Calculated properties

Cs2 I2 K1 Na1 O1 in Immm
functional: LDA (VWN)
calculated minimum vertical band gap: 1.435 eV

La2 Ni3 P4 in P-4m2
functional: HSE06 hybrid DFT
near-Fermi-level density of states (DOS, window half-width ≈ 0.2 eV): 0.292 states/eV per atom

WO3 in Pbcn, at 3 GPa
functional: HSE06 hybrid DFT
remark: doubtful: two programs disagree under PBEsol
calculated minimum vertical band gap: 2.882 eV
experiment: WO3 (P21/c) at ambient pressure: smallest direct gap = 3.5 eV (direct optical gap, photoelectrochemical)

Pd7 Ti1 in Fm-3m
functional: HSE06 hybrid DFT
remark: without LO-TO splitting
maximum zone-center phonon frequency (no LO-TO splitting): 236 cm⁻¹

In2Ga2NSb3 in P3m1, +2.4% shear strain between [11-20] and [0001]
functional: GGA-PBEsol
remark: without LO-TO splitting
maximum zone-center phonon frequency (no LO-TO splitting): 500 cm⁻¹

Al3 P2 Sb1 in P3m1, -2.4% uniaxial strain along [11-20], other dimensions held
functional: TPSS
energy relative to the unstrained structure: 5.808 meV/atom
axial stress under uniaxial loading (tensile positive): -3.293 GPa

Ba2 S1 Se1 in R3m
functional: r2SCAN meta-GGA
mean atomic volume: 34.8 Å³/atom

SnP3 in Pmm2, on the lattice of SnAs3
functional: r2SCAN meta-GGA
remark: doubtful
average Fermi velocity: 4.475 10⁵ m/s

Ge1 Si6 Sn1 in Pm, +0.75% shear strain between [100] and [001]
functional: CHGNet 0.3.0 (machine-learned potential)
lowest zone-centre optic mode frequency (negative when imaginary): 44.98 cm⁻¹

Sr3STe2 in P-3m1
functional: PET-OMAD-S (machine-learned potential)
formation enthalpy: -1.87 eV atom⁻¹

WSn2S2Se4 in P3m1
functional: r²SCAN+rVV10
formation enthalpy: -0.39 eV atom⁻¹

Cl3 I3 In2 Pb1 in P1
functional: GGA-PBEsol
bulk modulus: 9 GPa